Calculations on an Zr atom dissolved interstitially in amorphous Mo2C (atom relaxed after insertion at the largest voids, unweighted mean over sites) with RPBE on r2SCAN geometries (remark: the same calculation in r2SCAN missed its lab check; a learned potential made the glass; other atoms move most in some hops; single hops understate the barrier to diffusion) yield a migration barrier of the lowest-energy single hop, relative to its starting site of 3.33 eV and a transition-state solution energy for the easiest hop, relative to bulk zirconium of 3.53 eV.
Calculations on an Zn atom dissolved interstitially in amorphous Ni50Zr50 (atom relaxed after insertion at the largest voids, unweighted mean over sites) with r2SCAN meta-GGA (remark: this method missed its lab check; a learned potential made the glass; single hops understate the barrier to diffusion) yield a migration barrier of the lowest-energy single hop, relative to its starting site of 0.76 eV.